Simulation summary

tetragonal tantalum phosphide (I4_1md) (-0.8% strain applied along the [110] axis) was studied in LDA, where its volume equals 15.1 Å³/atom.

monoclinic C6H2F4O2 (P2_1/c) was studied in HSE06+D3(BJ), where its lowest optical phonon at the zone centre (negative if imaginary) equals 31.73 cm⁻¹.

Within r2SCAN, tetragonal Ba2Au3In4Ga (P-4m2) is found to have a lattice constant a of 4.863 Å, a lattice constant c of 11.15 Å, a density of 8.782 g/cm³, a mean distance to the nearest neighbour of 2.953 Å, a shortest distance from In to its first shell of neighbours of 2.748 Å and a longest distance from In to its first shell of neighbours of 2.819 Å.

Within PBEsol, cubic ReCo2Si (Fm-3m) is found to have an energy of formation of 0.03 eV/atom.

Pt5GaAs (P4/mmm) (+4.5% shear strain between [100] and [001]) was studied in r2SCAN, where its mean distance to the nearest neighbour equals 2.561 Å, its shortest distance from As to its first shell of neighbours equals 2.471 Å and its longest distance from As to its first shell of neighbours equals 2.600 Å.

trigonal CoCu (P-3m1) was studied in PBEsol, where its lowest optical phonon at the zone centre (negative if imaginary) equals 69.11 cm⁻¹.

triclinic C2H2BClF3N (P-1) (under 1.5 GPa) was studied in r2SCAN+D3(BJ)-ATM (remark: doubtful), where its mean electron mass equals 6.47 m_e.

rhombohedral Pd3C (R-3c) (at the lattice parameters of Ni3C) was studied in MVS, where its density of states within about 0.2 eV of the Fermi level equals 0.345 states/eV per atom.

Within mBEEF, trigonal NbMoSi2C4 (P3m1) (P3m1 ordering, 40% unlike pairs) is found to have a density of states within about 0.4 eV of the Fermi level of 0.440 states/eV per atom.

Within HSE06, tetragonal NbAu (P4/mmm) is found to have a density of states within about 0.2 eV of the Fermi level of 0.585 states/eV per atom and a mean Fermi velocity of 6.923 10⁵ m/s.

tetragonal Mg3NbIr4 (I4/mmm) was studied in r2SCAN+SOC, where its volume equals 15.1 Å³/atom.

trigonal manganese selenide (P-3m1) was studied in r2SCAN, where its net moment equals 0.00 μB/atom.